crystal; symmetry; case; method; remark; result
BiCu₂SbS₂F₄; #38; -; DFT (PBEsol); -; V/N 17 Å³/atom
AlGaPdLa; #160; -; r2SCAN meta-GGA; -; V/N 22 Å³/atom
Ba2MgAsSb; Cmc21; (100) surface, 7.1 Å film; HISS+SOC; -; ionization potential 3.8 eV
Al₅RhY; #123; -; PET-OMat-S (machine-learned potential); -; "elastic constant C44 67.07 GPa; ν (Hill average) 0.209"
CdPo; F-43m; (110) surface, 14.2 Å film; r2SCAN meta-GGA; -; ionization potential 5.1 eV
Rb2Na2Pb4Sb3As; Cm; -; HSE06 hybrid DFT; -; E_f -0.3 eV atom⁻¹
Na₂H₂Ni₃P₂O₁₀; #2; S incorporated on the O sublattice (S_O) (site 3 of 4), 1/20 substitution; DFT (PBEsol); doubtful: it relaxed to a cell whose proportions differ from the given one's by over 8%; "total spin magnetic moment of the cell 12 μ_B; largest single-site spin moment (m_max) 1.593 μ_B"
BaAg2SiS2Te2; C2; (100) surface, 14.2 Å film; HSE12s; doubtful: the cells may differ in a second way, such as a distortion that only some of them made, so their differences needn't come from the stated change; ionization potential 5.8 eV
YSc2N3; Pmmn; Hf substituting for Sc (site 1 of 2), 1 in 8; r2SCAN meta-GGA; -; "cell length a 3.257 Å; lattice constant b 4.663 Å; c 9.845 Å; average bond length at the dopant site (6 nearest neighbors) 2.245 Å; per-atom volume change ΔV/V_0 -0.214 %"
Mg₁₅Sb; #187; -; DFT (PBEsol); -; density of states N(E) averaged over approximately E_F ± 0.4 eV 0.411 states/eV per atom
HgAg₂SI₂; #36; (100) facet, film thickness 13.6 Å; PET-OMAD-S (machine-learned potential); -; γ_surf 0.1 J/m^2
La₂CaSe₄; #10; neutral La vacancy (V_La) (site 2 of 2), 28-atom supercell, elemental reference states; r2SCAN+D4; -; defect formation energy 9.4 eV
CaCu4Zn4; I4/m; -; r2SCAN+D3(BJ); -; V/N 16 Å³/atom
LaCuCoP2; I-4m2; (100) surface, 7.9 Å film; r2SCAN meta-GGA; -; work function φ 3.9 eV
barite-type SrSO₄; -; Se incorporated on the S sublattice (Se_S), doped with 25% selenium; optB86b-vdW; -; "computed maximum gap around the Fermi energy 4.745 eV; computed energy separation between the highest filled and lowest empty states 4.745 eV"
Mo₂NbSSe₅; #8; -; vdW-DF2; -; density of states N(E) averaged over approximately E_F ± 0.2 eV 0.382 states/eV per atom